First-principles data

monoclinic Ni₃PdTe₈ in C2/m, monoclinic by r²SCAN+rVV10 -> plasma energy ħω_p 4.24 eV, √⟨v_F²⟩ 5.67 ×10⁵ m/s, ρ0λ product 16.3 ×10⁻¹⁶ Ω m², minimum plasma frequency 3.75 eV, largest principal plasma frequency 4.47 eV, resistivity scaling figure of merit ρλ for the best axis 15.0 ×10⁻¹⁶ Ω m²
orthorhombic MnRh₂IrO₈ in Cmmm, orthorhombic by r²SCAN+U -> plasma energy ħω_p 1.95 eV, √⟨v_F²⟩ 2.13 ×10⁵ m/s, ρ0λ product 29.3 ×10⁻¹⁶ Ω m², minimum plasma frequency 1.82 eV, largest principal plasma frequency 2.16 eV, resistivity scaling figure of merit ρλ for the best axis 24.6 ×10⁻¹⁶ Ω m²
rhombohedral Ti₂Ni₂SnSb in R3m, rhombohedral by r2SCAN meta-GGA -> plasma energy ħω_p 2.73 eV, √⟨v_F²⟩ 2.92 ×10⁵ m/s, ρ0λ product 20.0 ×10⁻¹⁶ Ω m², minimum plasma frequency 2.65 eV, largest principal plasma frequency 2.87 eV, resistivity scaling figure of merit ρλ for the best axis 18.1 ×10⁻¹⁶ Ω m²
orthorhombic Ag₂BiTe₃ in Cmcm, orthorhombic by r²SCAN+rVV10 -> plasma energy ħω_p 3.86 eV, √⟨v_F²⟩ 5.52 ×10⁵ m/s, ρ0λ product 18.9 ×10⁻¹⁶ Ω m², minimum plasma frequency 3.50 eV, largest principal plasma frequency 4.08 eV, resistivity scaling figure of merit ρλ for the best axis 17.3 ×10⁻¹⁶ Ω m²
triclinic Nb₄Rh₅Ir in P1̄, triclinic by r2SCAN meta-GGA -> plasma energy ħω_p 3.77 eV, √⟨v_F²⟩ 3.43 ×10⁵ m/s, ρ0λ product 13.3 ×10⁻¹⁶ Ω m², minimum plasma frequency 3.36 eV, largest principal plasma frequency 4.26 eV, resistivity scaling figure of merit ρλ for the best axis 10.7 ×10⁻¹⁶ Ω m²
Ta2W3Mo in Cmmm by r2SCAN meta-GGA -> plasma energy ħω_p 6.82 eV, √⟨v_F²⟩ 8.47 ×10⁵ m/s, ρ0λ product 9.62 ×10⁻¹⁶ Ω m², minimum plasma frequency 6.48 eV, largest principal plasma frequency 7.13 eV, resistivity scaling figure of merit ρλ for the best axis 8.79 ×10⁻¹⁶ Ω m²
EuPd3 in Pm-3m by r2SCAN meta-GGA -> plasma energy ħω_p 2.83 eV, √⟨v_F²⟩ 1.70 ×10⁵ m/s, ρ0λ product 15.0 ×10⁻¹⁶ Ω m²
hexagonal Zr₆CoGa₂ in P6̄2m, hexagonal by r2SCAN meta-GGA -> plasma energy ħω_p 3.61 eV, √⟨v_F²⟩ 3.19 ×10⁵ m/s, ρ0λ product 13.8 ×10⁻¹⁶ Ω m², minimum plasma frequency 2.22 eV, largest principal plasma frequency 5.40 eV, resistivity scaling figure of merit ρλ for the best axis 7.12 ×10⁻¹⁶ Ω m²